First-principles data

ScNi2Ga (1 1 0) [Fm-3m], d_slab = 6.3 Å by HSE -> electron work function 4.0 eV
SnMoSe4 [Cm], two-dimensional (2D) nanosheet, 2-layer by rVV10 -> cleaving energy 0.5 J/m^2
Sr6HfO8 [Fm-3m] by LDA (remark: doubtful: it includes the strain energy of another functional's geometry) -> ΔH_f -3.3 eV atom⁻¹
Ag2HgGeTe4 [I-4], Co(Ag) center (site 1 of 2), 1 out of 8 by r²SCAN (remark: doubtful: the moment doesn't fit the electron count, so bands are partly filled on this k-mesh) -> computed gap between the highest occupied and lowest unoccupied levels 0.000 eV
ErTlSe2 (11-20) [R-3m], d_slab = 4.1 Å by GGA-PBEsol -> ionization potential (IP) 5.3 eV
Ba2SrInO [P4/mmm] by MVS -> density of states N(E) averaged over approximately E_F ± 0.4 eV 0.517 states/eV per atom
BaAgAlGe2 [I-4m2], neutral Ge(Al) center, supercell of 25 atoms by AM05 -> density of states N(E) averaged over approximately E_F ± 0.4 eV 0.380 states/eV per atom
RbLi2YCl6 (11-20) [R-3], d_slab = 9.7 Å by r²SCAN+rVV10 -> ionization potential (IP) 7.5 eV
CaAuSb (11-20) [P6_3mc], d_slab = 7.0 Å by GGA-PBEsol -> ionization potential (IP) 4.1 eV
ZrRhAs [P31m], neutral As(Rh) center, 27-atom supercell, referenced to the pure elements by r²SCAN+rVV10 (remark: doubtful: it includes the strain energy of another functional's geometry) -> formation enthalpy 2.3 eV
zinc molybdenum oxide [C2/c] by HSE -> median ħω of optical transitions 7.556 eV
MgScHfFe (1 1 0) [P4mm], d_slab = 8.6 Å by PET-OMat-S (machine-learned potential) -> surface energy 1.2 J/m^2